Compound  Space group  Case  Method  Result
K4AgAuBi2  C2/m, monoclinic  -  MACE-MPA-0 (machine-learned potential)  transverse speed of sound in a polycrystal 1.295 km/s; elastic Debye temperature 129.8 K
Ga2BAl3N6  P31m, trigonal  neutral O interstitial (O_i), 36-atom cell, from the pure elements  GGA-PBEsol  formation energy 1.27 eV
BeGeAs2  R3m, rhombohedral  (11-20) face, 3.9 Å film  PET-OMat-S (machine-learned potential)  surface energy 0.57 J/m2
Ni3Zn2Pt  C2/m, monoclinic  -  GGA-PBE  formation energy -0.23 eV/atom